[Mg(SO4)(H2O)5] in aqueous solution, octahedral, singlet, ligand bound by 1 sulfuryl O; ligand, in any protonation state: sulfate
functional: B3LYP-D4/C-PCM with 12 explicit outer waters
mean bond length from Mg to the ligand's sulfuryl O: 2.093 Å
mean bond length from Mg to water: 2.108 Å
number of hydrogen bonds donated to the outer waters: 8
number of hydrogen bonds accepted from the outer waters: 7